- monoclinic Ga2O3, substitutional N on the O site complexed with an O vacancy (N_{O}–V_{O}), 4-fold Ga-coordinated O site (mean distance 2.01 Å) and 3-fold Ga-coordinated O site (mean distance 1.87 Å), total magnetic moment 1 μB for q = +2 and 0 μB for q = +1, metastable configuration for q = +1: r²SCAN (remark: such values missed their lab check) E(q = +2, R_eq of q = +1) − E(q = +2, R_eq of q = +2) 1.01 eV, mean number of phonons emitted (Huang–Rhys factor) on relaxing in charge state +2 from the charge +1 geometry 23, accepting-mode phonon energy ħΩ for charge state +2, along the +2/+1 configuration coordinate 37 meV, E(q = +1, R_eq of q = +2) − E(q = +1, R_eq of q = +1) 1.03 eV, mean number of phonons emitted (Huang–Rhys factor) on relaxing in charge state +1 from the charge +2 geometry 23, accepting-mode phonon energy ħΩ for charge state +1, along the +2/+1 configuration coordinate 39 meV